Calculated properties

[r²SCAN+rVV10 with HSE06 band edges] AlInP2(112) [zincblende (110)]/MnS(100) heterostructure: valence band offset ΔEv (positive if lower in MnS) = -0.0565 eV, conduction band offset ΔEc (positive if lower in MnS) = -0.689 eV
[r²SCAN+rVV10 with HSE06 band edges] P-3m1 SrMg2As2(10-11) on P4/mmm K2PdCl4(201): valence band offset ΔEv (positive if lower in K2PdCl4) = 2.49 eV, conduction band offset ΔEc (positive if lower in K2PdCl4) = 1.30 eV
[r²SCAN+rVV10 with HSE06 band edges] AlF3(01-12)/hexagonal GaN(10-10) heterostructure: valence band offset ΔEv (positive if lower in GaN) = -5.28 eV, conduction band offset ΔEc (positive if lower in GaN) = 2.27 eV
[r²SCAN+rVV10 with HSE06 band edges] BaTe(100)/CdTe(110) heterostructure: valence band offset ΔEv (positive if lower in CdTe) = -0.233 eV, conduction band offset ΔEc (positive if lower in CdTe) = 0.520 eV
[r²SCAN+rVV10 with HSE06 band edges] SnO2(100)/SbI3(10-11) heterostructure, coincidence cell 2: valence band offset ΔEv (positive if lower in SbI3) = -2.55 eV, conduction band offset ΔEc (positive if lower in SbI3) = -1.88 eV
[r²SCAN+rVV10 with HSE06 band edges] P-3m1 MgBr2(0001) on P63/mmc InGaO3(10-10), fit 3: valence band offset ΔEv (positive if lower in InGaO3) = -0.837 eV, conduction band offset ΔEc (positive if lower in InGaO3) = 1.33 eV
[r²SCAN+rVV10 with HSE06 band edges] hexagonal Si3N4(11-20)/CuInSe2(101) heterostructure: valence band offset ΔEv (positive if lower in CuInSe2) = -1.75 eV, conduction band offset ΔEc (positive if lower in CuInSe2) = 3.30 eV
[r²SCAN+rVV10 with HSE06 band edges] Fm-3m Li2S(111) on P-3m1 Li2CeP2(0001): valence band offset ΔEv (positive if lower in Li2CeP2) = -1.51 eV, conduction band offset ΔEc (positive if lower in Li2CeP2) = 1.38 eV
[r²SCAN+rVV10 with HSE06 band edges] HfSiO4(101)/Si(110) heterostructure, coincidence cell 2: valence band offset ΔEv (positive if lower in Si) = -2.97 eV, conduction band offset ΔEc (positive if lower in Si) = 3.21 eV
[r²SCAN+rVV10 with HSE06 band edges] NaH(100)/Ca3BiN(110) heterostructure, coincidence cell 2: valence band offset ΔEv (positive if lower in Ca3BiN) = -3.43 eV, conduction band offset ΔEc (positive if lower in Ca3BiN) = 0.758 eV
[r²SCAN+rVV10 with HSE06 band edges] Fm-3m MgS(100) on Pcca BiGaO3(001): valence band offset ΔEv (positive if lower in BiGaO3) = 1.15 eV, conduction band offset ΔEc (positive if lower in BiGaO3) = 2.04 eV
[r²SCAN+rVV10 with HSE06 band edges] KI(110)/Cs2PtCl6(110) heterostructure, coincidence cell 2: valence band offset ΔEv (positive if lower in Cs2PtCl6) = 1.97 eV, conduction band offset ΔEc (positive if lower in Cs2PtCl6) = 3.52 eV